Computed values

When the 197Au Mössbauer spectrum of Ba$_{8}$IrPdAu$_{2}$ (P2/m) is calculated with DFT (r2SCAN), the Mössbauer quadrupole splitting of gold is 0.88 mm/s, the electric field gradient V$_{zz}$ at Au is 8.01 ×10²¹ V/m² and the Au quadrupolar asymmetry parameter η$_{Q}$ is 0.48.